Computed values

CuHg2GaSe2S2 (P1) was studied in r2SCAN+rVV10+SOC, where its energy of formation equals -0.46 eV/atom.

Within PBEsol+DMFT, Ag2In4Ni2Bi3Sb (C2) is found to have a largest lasting moment of a d shell in the paramagnet of 0.069 μB, a largest instantaneous moment of a d shell of 0.972 μB and a mass enhancement of the quasiparticles of 1.153.